| crystal | symmetry | case | method | result | lab value |
|---|---|---|---|---|---|
| InGeTe3 | R-3 | - | r2SCAN+rVV10 | average volume per atom 31.8 A^3/atom | - |
| Ti5CuBi3 | P6_3/mcm | - | r2SCAN | net magnetic moment μ 0.00 μB/atom | - |
| Hf3Mn2Ga6 | Pmmn | - | r2SCAN | shear elastic modulus 74 GPa; Young modulus 182 GPa | - |
| Cu5S4 | I-42m | (112) surface | r2SCAN | surface energy σ 0.47 J/m^2 | - |
| TaRu7 | P-6m2 | - | r2SCAN | net magnetic moment μ 0.00 μB/atom | - |
| Zn4Se3S | R3m | - | r2SCAN | shear elastic modulus 31 GPa; Young modulus 81 GPa | - |
| Al4GeO8(20-1) slab | C2/m | - | r2SCAN | surface energy σ 1.10 J/m^2 | - |
| Ti8C4O3 | C2/m | - | r2SCAN | shear elastic modulus 144 GPa; Young modulus 355 GPa | - |
| Zr3TiN4(01-15) slab | R-3m | - | PBEsol | surface energy σ 1.98 J/m^2 | - |
| Ba3Ru2O9 | R-3c | - | r2SCAN | crystal density 6.26 g/cm3; decomposition energy ΔE_d (compound minus competing phases) -18 meV atom⁻¹; E_coh per atom 5.20 eV/atom; density of states at the Fermi energy 0.48 per eV per atom | - |
| YRhGe | Pnma | - | r2SCAN | theoretical E_gap 0.00 eV | - |
| CuAlSnSe4 | I-4 | - | DD-r2SCANH with spin-orbit coupling | theoretical E_gap 1.58 eV | CuAlSnSe4 (tetragonal): band gap 1.9 eV |